DFT results

Compound	System	Theory	Remark	Enthalpy change from the free reactants at 298 K [kJ/mol]
exit-channel complex of the gas-phase CoH(PF₃)₄ + OH → Co(PF₃)₄ + H₂O abstraction	doublet	PW6B95-D3(BJ)//ωB97X-D3(BJ)	not checked against measurements	-242.0
intermediate in the gas-phase ligand-exchange reaction WHF₅ + AlH₃ → WH₂F₄ + AlH₂F	singlet, with both the old and the new bonds	PBE0-D3(BJ)//ωB97X-D3(BJ)	not checked against measurements	-172.5
product complex of the gas-phase protolysis TaH3Cp2 + PH3 → TaH3(PH2)Cp + CpH	singlet	ωB97M-V//ωB97X-D3(BJ)	not checked against measurements	159.5
intermediate in the gas-phase ligand-exchange reaction InH₂Cl + BH₃ → InH₃ + BH₂Cl	singlet, with both the old and the new bonds	r²SCAN-D4//ωB97X-D3(BJ)	not checked against measurements	-93.6
complex of In(CH₃)₂F with Al(CH₃)₂F formed when In(CH₃)F₂ and Al(CH₃)₃ exchange ligands in the gas phase	singlet	PW6B95-D3(BJ)//ωB97X-D3(BJ)	not checked against measurements	-321.3
precursor complex in the gas-phase ligand metathesis of WH₂(O)F₂ with AlH₃ giving WH₃(O)F and AlH₂F	singlet	PBE0-D3(BJ)//ωB97X-D3(BJ)	not checked against measurements	-156.2
reactant complex of the gas-phase oxidative addition CuCp + CH3CH2I → Cu(C2H5)CpI	singlet	ωB97M-V//ωB97X-D3(BJ)	not checked against measurements	-104.1
Ta(NH₂)₃Cl₂···NH₃ precursor complex on the gas-phase protolysis pathway to Ta(NH₂)₄Cl + HCl	singlet	ωB97M-V//ωB97X-D3(BJ)	not checked against measurements	-80.1
exit-channel complex of the gas-phase Hf(CH₃O)₄ + NH₂ → Hf(CH₃O)₃(HCHO) + NH₃ abstraction	doublet	PW6B95-D3(BJ)//ωB97X-D3(BJ)	not checked against measurements	-117.8
intermediate in the gas-phase ligand-exchange reaction NiCl₂ + Al(C₂H₅)₃ → Ni(C₂H₅)Cl + Al(C₂H₅)₂Cl	triplet, with both the old and the new bonds	r²SCAN-D4//ωB97X-D3(BJ)	not checked against measurements	-172.7
exit-channel complex of the gas-phase Ta(CH₃)₃Cl₂ + CF₃ → Ta(CH₂)(CH₃)₂Cl₂ + CHF₃ abstraction	doublet	PBE0-D3(BJ)//ωB97X-D3(BJ)	not checked against measurements	-41.8
Hf(NH₂)I₃···NH₃ precursor complex on the gas-phase protolysis pathway to Hf(NH₂)₂I₂ + HI	singlet	PBE0-D3(BJ)//ωB97X-D3(BJ)	not checked against measurements	-88.6
complex of SnH(CH₃)₃ with BH₂CH₃ formed when Sn(CH₃)₄ and BH₃ exchange ligands in the gas phase	singlet	PW6B95-D3(BJ)//ωB97X-D3(BJ)	not checked against measurements	-81.4
reactant complex of the gas-phase ligand exchange Rh(Me-amd)(CO)2 + SiH2Cl2 → RhCl(CO)2 + SiH2ClN(C(CH3)(NCH3))(CH3)	singlet; Me-amd: N,N'-dimethylacetamidinate	PBE0-D3(BJ)//ωB97X-D3(BJ)	not checked against measurements	-26.8
the product complex of the gas-phase protolysis Co(EtCp)2 + HI → Co(EtCp)I + EtCpH	doublet; EtCpH: 1-ethylcyclopentadiene	ωB97M-V//ωB97X-D3(BJ)	not checked against measurements	-53.3
complex of RhHCl₂ with GeH₃Cl formed when RhCl₃ and GeH₄ exchange ligands in the gas phase	singlet	PW6B95-D3(BJ)//ωB97X-D3(BJ)	not checked against measurements; a ground state's spin is unsure	-177.2